Computed values

zirconia (ZrO2) (space group #12); optB88-vdW (remark: doubtful); hole mass (harmonic mean over directions): 3.304 m_e
Ag3AsS3 (space group R3c), -1.5% uniaxial strain along [0001]; DFT (LDA); hole mass (harmonic mean over directions): 0.463 m_e
CdLi2SiS4 (space group #82); PBEsol+D3(BJ); hole mass (harmonic mean over directions): 1.258 m_e
Ge2ZrTiO8 (space group #3), +1.5% equibiaxial strain in (001), other strain components zero; DFT-r2SCAN (remark: doubtful); hole mass (harmonic mean over directions): 3.035 m_e
Ge5SnN8 (space group Pm); DFT-PBEsol (remark: doubtful); hole mass (harmonic mean over directions): 5.545 m_e
21R-silicon carbide, under uniaxial strain of +4.5% in the [1-100] direction; DFT-PBE; hole mass (harmonic mean over directions): 0.569 m_e [expt.: unstrained SiC (α, P63mc): hole mass 1 m_e (weighted average)]
Al2PSb (space group #160), at 2 gigapascals; DFT-r2SCAN; hole mass (harmonic mean over directions): 0.246 m_e
boron nitride (BN) (space group #194), (0001) biaxial strain, ε = +3.6%; DFT-PBEsol (remark: doubtful); hole mass (harmonic mean over directions): 1.178 m_e
SrCaTi2O6 (space group I-42m); DFT-PBE (remark: doubtful); hole mass (harmonic mean over directions): 1.895 m_e
In2MgGeO6 (space group #146); DFT-PBEsol (remark: doubtful); hole mass (harmonic mean over directions): 1.838 m_e
AlGa3O6 (space group #8), (001) biaxial strain, ε = -1.5%; DFT-PBEsol (remark: doubtful); hole mass (harmonic mean over directions): 2.857 m_e
Al5GaP2Sb4 (space group #8), under uniaxial strain of +4.5% in the [010] direction; DFT-PBEsol (remark: doubtful: the gap is so narrow that the bands may be inverted); hole mass (harmonic mean over directions): 0.208 m_e